First-principles data

CdMg2S3 (Cc) by Boltzmann equation in r2SCAN+rVV10 → r2SCAN+rVV10 anisotropy ratio (max/min) of the lattice thermal conductivity at room temperature 1.24, vdW-corrected r2SCAN phonon thermal conductivity κph in the direction of poorest heat conduction at room temperature 6.67 W/m·K, mean relative phonon linewidth at room temperature (dispersion-corrected r2SCAN) 1.2 %, orientation-averaged phonon thermal conductivity at room temperature from r²SCAN Boltzmann transport calculations 7.46 W/m·K
CuTe4Y5 (I4/m) by Boltzmann equation in r2SCAN+rVV10 (remark: without scattering by electrons; metallic, and in good metals electrons carry most of the heat; the lattice part leaves out scattering by electrons, so may be too high) → r2SCAN+rVV10 anisotropy ratio (max/min) of the lattice thermal conductivity at room temperature 1.73, vdW-corrected r2SCAN phonon thermal conductivity κph in the direction of poorest heat conduction at room temperature 6.40 W/m·K, orientation-averaged phonon thermal conductivity at room temperature from r²SCAN Boltzmann transport calculations 7.96 W/m·K
BeCdSb4Sn2 (I-42m) by Boltzmann equation in r2SCAN+rVV10 (remark: without scattering by electrons) → r2SCAN+rVV10 anisotropy ratio (max/min) of the lattice thermal conductivity at room temperature 1.16, vdW-corrected r2SCAN phonon thermal conductivity κph in the direction of poorest heat conduction at room temperature 9.63 W/m·K, orientation-averaged phonon thermal conductivity at room temperature from r²SCAN Boltzmann transport calculations 10.66 W/m·K
AsCu3Te4 (I-42m) by Boltzmann equation in r2SCAN+rVV10 (remark: without scattering by electrons; metallic, and in good metals electrons carry most of the heat; the lattice part leaves out scattering by electrons, so may be too high) → r2SCAN+rVV10 anisotropy ratio (max/min) of the lattice thermal conductivity at room temperature 1.27, vdW-corrected r2SCAN phonon thermal conductivity κph in the direction of poorest heat conduction at room temperature 5.51 W/m·K, orientation-averaged phonon thermal conductivity at room temperature from r²SCAN Boltzmann transport calculations 6.50 W/m·K [lab value: AsCu3Te4 (phase not stated): thermal conductivity = 5.9 W/(m K) (300 K)]
Sn3Te4 (R-3m) by Boltzmann equation in r2SCAN+rVV10 (remark: without scattering by electrons; metallic, and in good metals electrons carry most of the heat; the lattice part leaves out scattering by electrons, so may be too high) → r2SCAN+rVV10 anisotropy ratio (max/min) of the lattice thermal conductivity at room temperature 4.31, lattice thermal conductivity along the least conductive direction at room temperature (BTE, r2SCAN) 0.51 W/m·K, orientation-averaged phonon thermal conductivity at room temperature from r²SCAN Boltzmann transport calculations 1.62 W/m·K
ClCrSe (Pmmn) by Boltzmann equation in r2SCAN+rVV10 (remark: without scattering by spins) → r2SCAN+rVV10 anisotropy ratio (max/min) of the lattice thermal conductivity at room temperature 21.8, lattice thermal conductivity along the least conductive direction at room temperature (BTE, r2SCAN) 1.15 W/m·K, orientation-averaged phonon thermal conductivity at room temperature from r²SCAN Boltzmann transport calculations 13.05 W/m·K
Cu2InTe3 (Cc) by Boltzmann equation in r2SCAN+rVV10 (remark: without scattering by electrons; metallic, and in good metals electrons carry most of the heat; the lattice part leaves out scattering by electrons, so may be too high) → r2SCAN+rVV10 anisotropy ratio (max/min) of the lattice thermal conductivity at room temperature 1.05, vdW-corrected r2SCAN phonon thermal conductivity κph in the direction of poorest heat conduction at room temperature 8.21 W/m·K, orientation-averaged phonon thermal conductivity at room temperature from r²SCAN Boltzmann transport calculations 8.40 W/m·K
As3Ga5Te3 (Pmm2) by Boltzmann equation in r2SCAN+rVV10 (remark: without scattering by electrons) → r2SCAN+rVV10 anisotropy ratio (max/min) of the lattice thermal conductivity at room temperature 2.33, vdW-corrected r2SCAN phonon thermal conductivity κph in the direction of poorest heat conduction at room temperature 4.52 W/m·K, orientation-averaged phonon thermal conductivity at room temperature from r²SCAN Boltzmann transport calculations 6.71 W/m·K
As4BeCdPb2 (I-42m) by Boltzmann equation in r2SCAN+rVV10 (remark: without scattering by electrons; metallic, and in good metals electrons carry most of the heat; the lattice part leaves out scattering by electrons, so may be too high) → r2SCAN+rVV10 anisotropy ratio (max/min) of the lattice thermal conductivity at room temperature 1.15, vdW-corrected r2SCAN phonon thermal conductivity κph in the direction of poorest heat conduction at room temperature 8.79 W/m·K, orientation-averaged phonon thermal conductivity at room temperature from r²SCAN Boltzmann transport calculations 9.64 W/m·K